First-principles data

With ωB97X-D3(BJ), we obtain for the gas-phase abstraction pathway from Ga(C$_2$H$_5$)$_3$ + O to Ga(C$_2$H$_4$)(C$_2$H$_5$)$_2$ + OH a reaction entropy at 298 K and 1 bar of 20.4 J/(mol K) and a zero-point contribution to the reaction enthalpy of -9.5 kJ/mol.
With PBE0-D3(BJ), we obtain for the gas-phase reaction Y(OMe)3 + NH3 → Y(NH2)(OMe)2 + MeOH (remark: not checked against measurements) a reaction entropy at 298 K and 1 bar of 11 J/(mol K).
Calculations on the gas-phase abstraction BCl3 + GeH3 → BCl2 + GeH3Cl with ωB97X-D3(BJ) yield a reaction entropy at 298 K and 1 bar of 14.8 J/(mol K) and a zero-point contribution to the reaction enthalpy of 3.4 kJ/mol.
Calculations on the gas-phase protolysis Ti(CH3)2Cp2 + HCl → Ti(CH3)Cp2Cl + CH4 with ωB97X-D3(BJ) yield a reaction entropy at 298 K and 1 bar of -2.8 J/(mol K) and a zero-point contribution to the reaction enthalpy of 11.4 kJ/mol.
With ωB97X-D3(BJ), we obtain for the gas-phase protolysis AlH(CH3CH(CH3)O)(CH3) + H2 → AlH2(CH3CH(CH3)O) + CH4 a reaction entropy at 298 K and 1 bar of 14.9 J/(mol K) and a zero-point contribution to the reaction enthalpy of 15.3 kJ/mol.
Calculations on the gas-phase reaction Rh(C$_2$H$_4$)$_2$(acac) + SiH$_2$Cl$_2$ → RhH(SiHCl$_2$)(C$_2$H$_4$)$_2$(acac) (acac: acetylacetonate) with ωB97X-D3(BJ) (remark: a species has a lower, rearranged form) yield a reaction entropy at 298 K and 1 bar of -164.9 J/(mol K) and a zero-point contribution to the reaction enthalpy of 4.9 kJ/mol.
Calculations on the gas-phase protolysis Nb(NH2)3F2 + NH3 → Nb(NH2)4F + HF with ωB97X-D3(BJ) yield a reaction entropy at 298 K and 1 bar of -3.5 J/(mol K) and a zero-point contribution to the reaction enthalpy of -3.0 kJ/mol.
Calculations on the gas-phase oxygen transfer TaHCp2 + N2O → TaH(O)Cp2 + N2 with ωB97X-D3(BJ) yield a reaction entropy at 298 K and 1 bar of -3.2 J/(mol K) and a zero-point contribution to the reaction enthalpy of -1.3 kJ/mol.